crystal	symmetry	system	theory	maximum dynamically screened moment of a d shell in the paramagnetic state [Bohr magnetons]	max. instantaneous d moment [Bohr magnetons]
Heusler Ni₂LiGe	Fm3̄m	neutral germanium-site vacancy (VGe), 32-atom cell	PBEsol+DMFT	0.105	0.964
PbFe₂Sr₂BaO₉	P3̄m1	-	PBEsol+DMFT	3.788	3.945